Task: estimate the PBE+U result for Sn3CoEu [Cmmm, no. 65].
Answer: ΔHf -0.32 eV/atom

Task: estimate the GGA-PBEsol result for TaTi3Si4 [Pmmm].
Answer: density 6.256 g/cc, average distance from each atom to its closest neighbor 2.586 Å, a-axis lattice constant 3.555 Å, unit-cell parameter b 4.316 Å, cell length c 7.557 Å and mean distance d_avg of the 12 nearest atoms from the Ta site 2.763 Å

Q: What does MACE-MPA-0 (machine-learned potential) give for Fe4Co3Pt [Cmmm] (+2% uniaxial strain along [010])?
A: The atomic volume is 12.4 Å3/atom.

Q: What does GGA-PBE give for Pd3Ca2Ba2CdO8 [P4/mmm, no. 123] (remark: doubtful: it includes the strain energy of another functional's geometry)?
A: The ΔHf is -1.57 eV/atom.

Q: What does r²SCAN give for Si2CGe [R3m, no. 160]?
A: The mean density of states in a window of roughly ±0.2 eV centred on EF is 0.097 states/eV per atom.

Task: estimate the GGA-PBE result for CuAu-ordered Ga2AsSb [P-4m2] (on the lattice of Ga2PSb).
Answer: elastic stiffness coefficient c44 44.06 GPa

Q: What does rev-vdW-DF2 give for NaPO3 [R3m, no. 160] (with the lattice vectors of AgPO3) (remark: doubtful)?
A: The reciprocal of the direction-averaged inverse hole effective mass is 2.096 m₀.

Task: estimate the r²SCAN result for Na2S [P6_3/mmc, no. 194] (remark: doubtful: it includes the strain energy of another functional's geometry).
Answer: ΔHf -1.19 eV/atom
When Na2S (Fm-3m) is measured, the formation enthalpy is -364.8 kJ/mol, or -1.26 eV/atom (298 K).